DFT results

| Formula | Space group | Method | Result |
|---|---|---|---|
| orthorhombic CaLaGa3O7 | Cmm2 | r2SCAN | volumetric mass density 4.99 g/cm^3; E_compound − E_competing phases 2 meV per atom; cohesive energy of the solid 5.54 eV per atom |
| monoclinic Ca2PtIrO6 | C2/m | r2SCAN | volumetric mass density 8.23 g/cm^3; E_compound − E_competing phases 5 meV per atom; cohesive energy of the solid 5.23 eV per atom |
| LaIr2Al2 | P4/nmm | r2SCAN | volumetric mass density 10.15 g/cm^3; E_compound − E_competing phases -18 meV per atom; cohesive energy of the solid 6.04 eV per atom; N(EF) 0.41 per eV per atom |
| orthorhombic CrVO4 | Cmcm | r²SCAN+U | volumetric mass density 4.01 g/cm^3; E_compound − E_competing phases -6 meV per atom |